Simulation summary

Task: estimate the ωB97M-V//ωB97X-D3(BJ) result for the gas-phase dissociation AlMe2(O2CH)⁻ → AlMe(O2CH)⁻ (rearranged) + CH3 (remark: not checked against measurements; the ion is at best metastable).
Answer: dissociation energy at 0 K 2.43 eV

Q: What does RPBE ΔSCF on r2SCAN+rVV10 geometries give for an O atom (in MoO2; bonded to Mo, and to Ru of the surface) of the adsorbed product of the step MoO2Cl* → MoO2* + Cl* (earlier: MoO2Cl2 dissociates at its bond to Cl) on adsorbate-free Ru (0001) facet (adsorbate coverage of 0.99 per nm²) (remark: its lab check passed, but had no case like this; the product may have lower forms)?
A: The core-level O 1s binding energy (from the Fermi level, calibrated to one measured line) is 529.51 eV.

Q: What does harmonic transition-state theory on rev-vdW-DF2 give for the reaction SiH3F* → SiH2F* + H* on Ir(211) (remark: this method missed its lab check on barriers; a pose with a barely broken bond is lower; it probably has a faster way to split; no saddle was found on the path)?
A: The log10 of the backward rate constant in s⁻¹ (300 °C, per site at unit coverages) is -2.5.

Q: What does PBE0-D3(BJ) on r2SCAN+rVV10 geometries give for a-Al2SiO5 (5 configurations, 112 atoms/cell) (remark: a learned potential made the glass)?
A: The computed median gap at Γ with tail states is 6.47 eV.

Task: estimate the HSE06 + Boltzmann transport with a constant mean free path result for hexagonal Zr5Pb3Te [P6_3/mcm] (structure optimized with r2SCAN) (remark: the same calculation in r2SCAN missed its lab check).
Answer: ordinary weak-field Hall coefficient at 295 K (negative if electron-like) (field along a) 21.6 ×10⁻¹⁰ m³/C, ordinary weak-field Hall coefficient at 295 K (negative if electron-like) (field along c) -26.7 ×10⁻¹⁰ m³/C and ordinary weak-field Hall coefficient at 295 K (negative if electron-like) (averaged over directions) 5.47 ×10⁻¹⁰ m³/C

Task: estimate the DD-r2SCAN result for interstitial Ge in diamond cubic Si [Fd-3m] (in its lowest form at each charge).
Answer: relaxation volume (charge 0) 15.2 Å³, slope of the formation energy with tensile biaxial strain in the (001) plane (charge 0, minimum over orientations) -151 meV/%, slope of the formation energy with tensile biaxial strain in the (001) plane (charge 0, maximum over orientations) -103 meV/%, slope of the formation energy with tensile strain under uniaxial stress along [110] (charge 0, minimum over orientations) -134 meV/% and slope of the formation energy with tensile strain under uniaxial stress along [110] (charge 0, maximum over orientations) -7 meV/%

Task: estimate the rev-vdW-DF2 result for adsorbed CH3C(CH)CH2 on silicon-terminated MoSi2(10-11) (hexagonal polymorph).
Answer: shortest bond from adsorbate C to surface Si 1.88 Å, shortest bond from adsorbate C to surface Mo 2.62 Å and longest C-C bond length within the adsorbate 1.50 Å

Q: What does DFT-r2SCAN give for a Ga atom (bonded to 4 O; 3.59 Å from the defect) at an O vacancy (charge +2; the missing O was bonded to 2 Ga and 1 Zn; nearest metals Zn at 1.9 Å, Ga at 2.2 Å, Zn at 2.5 Å, Zn at 2.6 Å and Ga at 2.9 Å) in non-crystalline In–Ga–Zn oxide with [In]:[Ga]:[Zn] = 1:1:2 (remark: such values missed their lab check; a learned potential made the glass; includes a lasting rearrangement of the glass)?
A: The quadrupole coupling C_Q of ⁷¹Ga is 12.3 MHz and the field-gradient asymmetry η is 0.83.